HSE06 hybrid DFT run on CdHg3BeSTe4 [Pm] finished: ΔE_f = -0.32 eV per atom
DFT-LDA run on TiBi [P4/nmm], sheet, 1 layer (remark: doubtful: it includes the strain energy of another functional's geometry) finished: ΔE_f = -0.16 eV per atom
MACE-MPA-0 (machine-learned potential) run on Ti6MoCu [I4/mmm] finished: ΔE_f = -0.06 eV per atom
DFT (PBEsol) run on Mg2CuAl [P63/mmc] finished: ΔE_f = -0.08 eV per atom
HSE06 hybrid DFT run on MoW2Ge3Si3 [Amm2] (remark: doubtful: it includes the strain energy of another functional's geometry) finished: ΔE_f = -0.20 eV per atom
PET-OMAD-S (machine-learned potential) run on PdAu2Sn2Sb2 [C2/m] finished: ΔE_f = -0.25 eV per atom
PET-OMat-S (machine-learned potential) run on YErNi6Si4 [P6/mmm] (remark: not the ground state) finished: ΔE_f = -0.73 eV per atom
r2SCAN meta-GGA run on TiMo4S8Se2 [Cm], 2D sheet, layer number N = 1 (remark: doubtful: it includes the strain energy of another functional's geometry) finished: ΔE_f = -0.98 eV per atom
PET-OMAD-S (machine-learned potential) run on SrRh2Bi2 [P21/m] finished: ΔE_f = -0.43 eV per atom
rev-vdW-DF2 run on YInSe3 [R3m], 2D sheet, layer number N = 1 (remark: doubtful: it includes the strain energy of another functional's geometry) finished: ΔE_f = -1.12 eV per atom
AM05 run on Ba8Zn4N4SbAs2P [Cm] (remark: doubtful: it includes the strain energy of another functional's geometry) finished: ΔE_f = -0.87 eV per atom
HSE06 hybrid DFT run on MnFe2PtNi2 [P4mm] (remark: not the ground state; doubtful: it includes the strain energy of another functional's geometry) finished: ΔE_f = -0.27 eV per atom